Simulation summary

DD-PBE0 on HSE06 geometries predicts that Tc_Si in 4H-CSi (4H polytype, charge 0, spin 1/2, on the quasi-cubic site of Si, about C1 symmetry, nucleus: Si with 4 C at 1.88 to 1.89 Å, 3.09 Å from the atom with the most spin, mean of 2 alike) (remark: the isotropic part lacks core polarization) has an isotropic ²⁹Si hyperfine coupling a of -42.1 MHz and an axial ²⁹Si hyperfine coupling b (A∥ = a + 2b) of -3.25 MHz.